ZnTeO3 (space group R-3)
functional: r²SCAN+rVV10
net magnetic moment μ: 0.00 μ_B/atom